Computed values

Task: estimate the r²SCAN result for Zn diffusion along the symmetric tilt grain boundary of hcp Ru with boundary plane (10-11) and tilt axis [1-210] (remark: this method missed its lab check).
Answer: E_seg relative to the most stable bulk Ru site (negative = bound) -0.54 eV

Task: estimate the GGA-PBEsol result for H diffusion along the coincidence interface of Ru(0001) with N-terminated wurtzite AlN(000-1) (4:3 lattice match, 30° rotation, strains of 0.5% and 0.5% in AlN) (remark: the same calculation in r2SCAN missed its lab check; an idealized interface).
Answer: E_seg relative to the most stable bulk Ru site (negative = bound) 0.02 eV

Task: estimate the RPBE result for C diffusion along the coincidence interface of Ru(0001) with N-terminated WC-type TaN(0001) (16:13 lattice match, 13.9° rotation, strains of 2.2% and 2.2% in TaN) (remark: the same calculation in r2SCAN missed its lab check; an idealized interface).
Answer: E_seg relative to the most stable bulk Ru site (negative = bound) -0.53 eV